First-principles data

When LuP₂O₂N₃ in P2₁/c, #14 is calculated with DFT (r2SCAN), the average volume per atom is 11.9 A^3/atom.
We ran DFT (r2SCAN) on Sc2TiWN5H in P1 and found that its heat of formation is -1.35 eV atom⁻¹.
We ran DFT (r2SCAN) on AgPd₆Ca in P6₃/mmc, #194 and found that its total magnetic moment per atom is 0.00 μB per atom.
We ran r2SCAN+rVV10 on Ca7YCu6O12Cl4 in Amm2 and found that its average volume per atom is 13.5 A^3/atom.